r²SCAN+rVV10//rev-vdW-DF2 predicts that the cyclo-CCHCHCHCH adsorption structure on RhAl(110) with Al/Rh surface termination (remark: the same calculation in rev-vdW-DF2 missed its lab check) has an energy of formation from CH4(g) and H2(g) of 6.56 eV. rev-vdW-DF2 gives *NbI3 → *NbI2 + *I on NbSi2(10-12) (Si-terminated) (remark: this method missed its lab check; the surface itself rearranges) an activation barrier relative to the adsorbed reactant of 0.22 eV. PBEsol at r²SCAN's lattice predicts that the (C_{Si}–C_{O}) defect complex in α-quartz silica [P3221, no. 154] (charge +2, C1 symmetry, local vibrational mode: the highest of 4) (remark: its lab check passed, but had no case like this) has a harmonic wavenumber ν̃ of 1610 cm-1. r²SCAN+rVV10 predicts that MoO2Cl2 adsorbate on a substrate-free WSe2 monolayer (intact molecule, surface coverage 0.66 nm^-2) has a distortion energy of the surface on adsorption of 0.00 eV, a ΔE_def of the adsorbate of 0.01 eV, an interaction energy between the distorted adsorbate and distorted surface of -0.44 eV, a nonlocal dispersion component of E_ads of -0.31 eV, an adsorption ΔZPE of 0.01 eV and a maximum harmonic frequency of the adsorbate of 1030 cm-1. RPBE on rescaled r²SCAN geometries predicts that a free-standing 0.42 nm diameter [100] nanowire of CoSi2 [Fm-3m] (6 atoms per repeat, as Co2Si4, 300 K, current along the wire) (remark: not checked against measurements) has a ballistic conductance Gb of 1.63 G₀, a conductance per unit cross-section in the ballistic limit of 0.871 ×10¹⁵ S/m², a ballistic conductance per unit area relative to bulk of 1.11, a conductivity normalised by its bulk value at the same constant τ of 0.907 and a majority-spin fraction of the ballistic conductance of 91 %. B2GP-PLYP-D3(BJ)//ωB97X-D3(BJ) gives gaseous PF2Cl (name: chlorodifluorophosphine) a vertical ionization potential of 11.32 eV. transition-state theory on HSE06-D3(BJ)//r²SCAN+rVV10 gives the reaction [C5H7O2]* + RuCp2 → C5H5* + [C5H7O2]Ru(C5H5) (RuCp2 = bis(cyclopentadienyl)ruthenium) at a full inhibitor layer of acetylacetone (enol) (bound by Hacac + NH2* → C5H7O2* + NH3; 3.4 per nm²), less one molecule per cell, on NH2/NH-terminated amorphous Si3N4 (4.3 NH2/nm², 4.3 NH/nm²) (1.16 nm² supercell, gas pressure 10 Pa) (remark: not checked against measurements; from a constrained structure, not a true saddle; its edge-sharing tetrahedra may be unusually reactive; one patch of a glass that a learned potential made; the slab has a lower form; with estimated vibrations) a common logarithm of the forward reaction rate coefficient (per second, from the adsorbed state) at 250 °C of -45.0. DFT (r2SCAN) predicts that LuRh3B2 [P6/mmm, no. 191] (remark: not checked against measurements) has a (ħω_p,a)² of 7.96 eV² and a cc component of the squared intraband plasma frequency, (ħω_p,cc)² of 58.4 eV². ωB97M-V//ωB97X-D3(BJ) predicts that the gas-phase reaction Hf(CH3O)3Cp + Si(OH)(CH3)(OSiH3)2 → Hf(OSi(CH3)(OSiH3)2)(CH3O)3 + CpH (second reactant: a molecular model of a silanol beside a methyl; surface modeled: a low-k organosilicate) (remark: not checked against measurements; another of the model's groups binds in the highest saddle, which may lie too low) has a 298 K activation enthalpy for the singlet channel measured from the separated-reactant asymptote of 17.7 kJ mol⁻¹. rev-vdW-DF2//r²SCAN+rVV10 predicts that the reaction 1/2 F2(g) → F(surface) on Ru(0001), with a quarter layer of O in hcp hollows (2×2), after adsorbing 15.9 F per nm² (1.01 nm² cell) (remark: r2SCAN+rVV10 missed its lab check; a rebuilt layer, which a real surface needn't reach) has a ΔEr averaged over coverage from 0 to this value of -2.36 eV and a mean energy of reaction for raising the coverage from 11.9 per nm² to this value of -1.70 eV. PBEsol on HSE06 geometries predicts that the W_{Si} defect in 4H-silicon carbide [P63mc, no. 186] (4H polytype, charge +1, spin 1/2, on the quasi-cubic site of Si, about Cs symmetry, nucleus: Si with 4 C at 1.87 to 1.88 Å, 3.14 Å from the atom with the most spin, mean of 2 alike) (remark: the isotropic part lacks core polarization) has an A_iso(²⁹Si) of -64.6 MHz and a ²⁹Si anisotropic hyperfine parameter b (with A∥ = a + 2b) of -3.99 MHz. ωB97M-V/C-PCM//B3LYP-D4 predicts that the aqueous reaction H11N5Si3 (SMILES N[Si]1(N)N[SiH2]N[SiH2]N1) + H3PO4 → Si(NH2)2(OP(O)(OH)2)(NHSiH2NHSiH2NH2) (undissociated molecules at 1 mol/L in pure water, no explicit solvent) (remark: checked against only a few measurements) has a free energy of reaction ΔGr (T = 25 °C) of -53.3 kJ mol⁻¹.